DFT results

According to HSE06, a film with its surfaces parallel to the (100) planes of AlZn2Cu5 (~7 Å thick ({110} of the parent tetragonal lattice), outermost Al replaced by Ga) (remark: doubtful) has an electronic density of states near the Fermi level (within about 0.2 eV) of 0.292 states/eV per atom.